Computed values

| Formula | Space group | System | Functional | Remark | N(E) within ~0.2 eV of EF [states/eV per atom] |
|---|---|---|---|---|---|
| fluorite-type Al2Cu | Fm-3m | (110) surface, 12.3 Å film | PBE | doubtful | 0.350 |
| orthorhombic ordered PtGe0.5Si0.5 | Pmn21 | - | WC | - | 0.240 |
| purple plague (AuAl2) | Fm-3m | (1 1 1) facet, film 13.9 angstroms in thickness | PBEsol | - | 0.443 |
| TiNbRu4Al2 | R-3m | - | PBE | - | 0.544 |